Simulation summary

## ZrO₂ (amorphous), reaction Zr-O + NH3 → Zr-NH2 + H-O of one molecule with one Zr-O bond, single representative site, originally r(Zr–O) = 2.05 Å, 7 O on the target Zr, 3 Zr on the leaving O, angles to the bond 98°/140°, molecule alongside prior to reaction
r2SCAN+rVV10 results
remark: a learned potential made the glass; other bonds change too
net atomic charge on the attacked Zr (Bader): 2.65 e
partial charge (Bader) on the leaving O: -1.36 e
Bader charge q of the N from the incoming molecule: -1.35 e
Bader charge q(H) of the transferred atom: 0.47 e

## Zr₂Al₂O₇ (amorphous), reaction Zr-O + H2O → Zr-OH + H-O of one molecule with one Zr-O bond, reactant geometry, molecule beside one Zr–O bond (2.18 Å) picked for low saddle-point energy, attacked Zr bound to 6 O, leaving O shared by 3 Zr, angles of 104° and 133° with this bond
r2SCAN+rVV10 results
remark: a learned potential made the glass; other bonds change too
net atomic charge on the attacked Zr (Bader): 2.66 e
partial charge (Bader) on the leaving O: -1.34 e
Bader charge q of the O from the incoming molecule: -1.43 e
Bader charge q(H) of the transferred atom: 0.65 e

## ZrSiO₄ (amorphous), reaction Zr-O + H2O → Zr-OH + H-O of one molecule with one Zr-O bond, at one 2.23 Å bond picked as typical, with the attacked Zr bonded to 7 O, and the leaving O to 4 Zr at angles of 97°, 109° and 140° to the bond, with the molecule beside it, before it reacts
r2SCAN+rVV10 results
remark: a learned potential made the glass; other bonds change too
net atomic charge on the attacked Zr (Bader): 2.73 e
partial charge (Bader) on the leaving O: -1.32 e
Bader charge q of the O from the incoming molecule: -1.32 e
Bader charge q(H) of the transferred atom: 0.66 e